Calculated properties

According to r²SCAN, an O atom (bonded to 4 Zn; 2.76 Å from the defect) at interstitial H (charge -1; as H on metal; nearest metals Zn at 1.6 Å, Zn at 1.7 Å, Zn at 2.2 Å, Zn at 2.8 Å and Zn at 3.2 Å) in amorphous Ga-Zn oxide (Ga:Zn = 1:5) (remark: such values missed their lab check; a learned potential made the glass; usually not the lowest form at this charge; includes a lasting rearrangement of the glass) has a C_Q(¹⁷O) of 3.06 MHz and an electric field gradient asymmetry parameter of 0.56.